Simulation summary

- Sm4Fe3B6 [C2/m, no. 12]: r2SCAN ρλ along the worst axis 77.4 ×10⁻¹⁶ Ω m²